DFT results

WSnO5 [I4mm]; GGA-PBE; effective mass of electrons: 1.01 m_0
PtSnS4 [C2/m], +2% biaxial strain in the (100) plane; GW (G0W0@PBE); calculated E_gap: 1.07 eV